Calculated properties

We ran MS0 on a neutral S antisite on the Ag site in BaLaAgS3 [P21/m] (24-atom cell) and found that its total magnetic moment per cell is 0.998 Bohr magnetons and its maximum local spin moment is 0.245 Bohr magnetons. When Fe4CoAl [P4/mmm] is calculated with PET-OMat-S (machine-learned potential), the atomic volume is 11.6 Å3/atom. When Cu6As2PS7 [Pm] (far pair) is calculated with r2SCAN+SOC, the average DOS within approximately ±0.4 eV of the Fermi level is 0.302 states/eV per atom. When La2Au4Ga3Sb [P-4m2] is calculated with r2SCAN+D3(BJ), the average DOS within approximately ±0.4 eV of the Fermi level is 0.453 states/eV per atom. When Ti substituting for Ru in RuH [Fm-3m] (1 in 16) is calculated with MACE-MPA-0 (machine-learned potential), the ΔE_sub is -2.25 eV. When the (0001) Bi2Se3 surface [R-3c] (9.7 Å film) is calculated with DFT-PBEsol, the surface energy γ is 0.35 J/m². We ran TASK on a neutral In antisite on the Mg site (next to 2 In and 10 Mg) in Mg7In [C2/m] (32-atom cell) and found that its average DOS within approximately ±0.4 eV of the Fermi level is 0.342 states/eV per atom. When Fe2CoNi4 [I4/mmm] is calculated with MACE-MPA-0 (machine-learned potential), the atomic volume is 11.3 Å3/atom.